Calculated properties

Compound, Space group, Functional, Remark, Enthalpy of mixing ΔH_mix with respect to pure P3121 sulfur and P3121 tellurium [meV/atom]
tellurium disulfide, #5, PBE+D3, doubtful: it includes the strain energy of another functional's geometry, 50.03